| Crystal | Symmetry | Theory | Result |
|---|---|---|---|
| K2PtRh2Se6 | C2/m | r²SCAN+rVV10 | per-atom electron population of the occupied Se(4p) states 4.5; selenium 4p band centre (filled states only, valence band top at zero) -2.90 eV |
| Sc4Ni2CuZn | R-3m | r²SCAN | per-atom electron population of the occupied Sc(3d) states 2.0; occupied Sc 3d band centre relative to EF -1.91 eV; per-atom electron population of the occupied Ni(3d) states 8.9; occupied Ni 3d band centre relative to EF -1.97 eV; per-atom electron population of the occupied Cu(3d) states 9.7; occupied Cu 3d band centre relative to EF -3.48 eV |
| NaCaCrCl6 | P-31c | r²SCAN+U+rVV10 | per-atom electron population of the occupied Cr(3d) states 4.4; chromium 3d band centre (filled states only, valence band top at zero) -1.96 eV; per-atom electron population of the occupied Cl(3p) states 5.6; chlorine 3p band centre (filled states only, valence band top at zero) -1.63 eV |
| CeNiAl | P-62m | r²SCAN | per-atom electron population of the occupied Al(3p) states 2.1; occupied Al 3p band centre relative to EF -2.48 eV |
| CeRh4B4 | P4_2/nmc | r²SCAN | per-atom electron population of the occupied Ce(5d) states 2.2; occupied Ce 5d band centre relative to EF -3.65 eV; per-atom electron population of the occupied Ce(4f) states 1.1; occupied Ce 4f band centre relative to EF -0.92 eV; per-atom electron population of the occupied Rh(4d) states 8.1; occupied Rh 4d band centre relative to EF -3.53 eV |
| CsRbAuCl | R3m | r²SCAN+rVV10 | per-atom electron population of the occupied Cs(5p) states 6.0; cesium 5p band centre (filled states only, valence band top at zero) -7.46 eV; per-atom electron population of the occupied Rb(4p) states 6.0; rubidium 4p band centre (filled states only, valence band top at zero) -9.84 eV; per-atom electron population of the occupied Au(5d) states 10; gold 5d band centre (filled states only, valence band top at zero) -1.17 eV |
| Rb2MgTlSb2 | Ibam | r²SCAN+rVV10 | per-atom electron population of the occupied Rb(4p) states 6.0; occupied Rb 4p band centre relative to EF -12.50 eV; per-atom electron population of the occupied Tl(6s) states 1.6; occupied Tl 6s band centre relative to EF -5.93 eV; per-atom electron population of the occupied Tl(6p) states 1.7; per-atom electron population of the occupied Sb(5s) states 1.7 |
| Sr3ScIn4 | P4/mmm | r²SCAN | per-atom electron population of the occupied Sc(3d) states 1.7; occupied Sc 3d band centre relative to EF -1.54 eV; per-atom electron population of the occupied In(5s) states 1.5; occupied In 5s band centre relative to EF -5.30 eV; per-atom electron population of the occupied In(5p) states 2.6; occupied In 5p band centre relative to EF -1.54 eV |
| Ra2YbTaO6 | Fm-3m | r²SCAN | per-atom electron population of the occupied Yb(5d) states 1.3; ytterbium 5d band centre (filled states only, valence band top at zero) -3.16 eV; per-atom electron population of the occupied Yb(4f) states 13; ytterbium 4f band centre (filled states only, valence band top at zero) -1.38 eV; per-atom electron population of the occupied Ta(5d) states 2.4; tantalum 5d band centre (filled states only, valence band top at zero) -3.52 eV |
| YMgIn2 | P4/mmm | r²SCAN | per-atom electron population of the occupied Y(4d) states 2.5; occupied Y 4d band centre relative to EF -1.81 eV; per-atom electron population of the occupied In(5s) states 1.2; occupied In 5s band centre relative to EF -5.63 eV; per-atom electron population of the occupied In(5p) states 2.4; occupied In 5p band centre relative to EF -2.46 eV |
| Lu2Rh3Cd | P-3m1 | r²SCAN | per-atom electron population of the occupied Lu(5d) states 2.1; occupied Lu 5d band centre relative to EF -2.69 eV; per-atom electron population of the occupied Lu(4f) states 14; occupied Lu 4f band centre relative to EF -4.17 eV; per-atom electron population of the occupied Rh(4d) states 8.5; occupied Rh 4d band centre relative to EF -2.21 eV |
| InGa5 | Immm | r²SCAN | per-atom electron population of the occupied In(5s) states 1.4; occupied In 5s band centre relative to EF -3.99 eV; per-atom electron population of the occupied In(5p) states 1.3; occupied In 5p band centre relative to EF -3.70 eV; per-atom electron population of the occupied Ga(4s) states 1.1; occupied Ga 4s band centre relative to EF -5.84 eV |
| Ba3ThSe7 | Imm2 | r²SCAN+rVV10 | per-atom electron population of the occupied Ba(5p) states 6.0; barium 5p band centre (filled states only, valence band top at zero) -12.24 eV; per-atom electron population of the occupied Th(6d) states 2.4; per-atom electron population of the occupied Th(5f) states 0.7; thorium 5f band centre (filled states only, valence band top at zero) -1.00 eV; per-atom electron population of the occupied Se(4p) states 4.8 |
| Heusler ScNi2Sn | Fm-3m | r²SCAN | per-atom electron population of the occupied Sc(3d) states 2.0; occupied Sc 3d band centre relative to EF -2.56 eV; per-atom electron population of the occupied Ni(3d) states 9.0; occupied Ni 3d band centre relative to EF -1.94 eV; per-atom electron population of the occupied Sn(5s) states 1.4; occupied Sn 5s band centre relative to EF -8.64 eV |
| Rb3Cd2Cl4F3 | Imm2 | r²SCAN+rVV10 | per-atom electron population of the occupied Rb(4p) states 6.0; rubidium 4p band centre (filled states only, valence band top at zero) -8.29 eV; per-atom electron population of the occupied Cd(4d) states 10; cadmium 4d band centre (filled states only, valence band top at zero) -5.89 eV; per-atom electron population of the occupied Cl(3p) states 5.7; chlorine 3p band centre (filled states only, valence band top at zero) -1.01 eV |
| RhV2Se4 | C2/m | r²SCAN | per-atom electron population of the occupied Rh(4d) states 8.0; occupied Rh 4d band centre relative to EF -2.89 eV; per-atom electron population of the occupied V(3d) states 3.8; occupied V 3d band centre relative to EF -1.87 eV; per-atom electron population of the occupied Se(4p) states 4.5; occupied Se 4p band centre relative to EF -3.89 eV |
| Ba4ONF2 | P2/m | r²SCAN | per-atom electron population of the occupied F(2p) states 5.7; occupied F 2p band centre relative to EF -7.59 eV |
| YbNiIn4 | Cmcm | r²SCAN | per-atom electron population of the occupied In(5s) states 1.0; occupied In 5s band centre relative to EF -5.70 eV; per-atom electron population of the occupied In(5p) states 2.0; occupied In 5p band centre relative to EF -3.26 eV |
| BaAg2GeSe2S2 | C2 | r²SCAN+rVV10 | per-atom electron population of the occupied Ge(4p) states 2.2; per-atom electron population of the occupied Se(4p) states 4.8; selenium 4p band centre (filled states only, valence band top at zero) -3.43 eV; per-atom electron population of the occupied S(3p) states 4.9; sulfur 3p band centre (filled states only, valence band top at zero) -3.83 eV |
| Ca4AgIn12 | Im-3m | r²SCAN | per-atom electron population of the occupied Ag(4d) states 9.7; occupied Ag 4d band centre relative to EF -5.50 eV; per-atom electron population of the occupied In(5s) states 1.3; occupied In 5s band centre relative to EF -5.19 eV; per-atom electron population of the occupied In(5p) states 2.2; occupied In 5p band centre relative to EF -2.74 eV |
| Nd2NCl3 | Pbcn | r²SCAN | per-atom electron population of the occupied Nd(5d) states 1.5; neodymium 5d band centre (filled states only, valence band top at zero) -2.08 eV; per-atom electron population of the occupied N(2p) states 4.0; nitrogen 2p band centre (filled states only, valence band top at zero) -0.52 eV; per-atom electron population of the occupied Cl(3p) states 5.5; chlorine 3p band centre (filled states only, valence band top at zero) -2.79 eV |
| Sr5AuZn4 | P4/mmm | r²SCAN | per-atom electron population of the occupied Au(5d) states 9.9; occupied Au 5d band centre relative to EF -4.48 eV; per-atom electron population of the occupied Zn(3d) states 10; occupied Zn 3d band centre relative to EF -7.20 eV |
| Li3AmS3 | R-3 | r²SCAN | per-atom electron population of the occupied Am(6d) states 2.0; per-atom electron population of the occupied Am(5f) states 6.4; occupied Am 5f band centre relative to EF -0.81 eV; per-atom electron population of the occupied S(3p) states 4.9; occupied S 3p band centre relative to EF -2.50 eV |
| La2PdCu | P2_1/m | r²SCAN | per-atom electron population of the occupied La(5d) states 2.2; occupied La 5d band centre relative to EF -1.89 eV; per-atom electron population of the occupied La(4f) states 0.1; occupied La 4f band centre relative to EF -1.93 eV; per-atom electron population of the occupied Pd(4d) states 9.2; occupied Pd 4d band centre relative to EF -3.44 eV |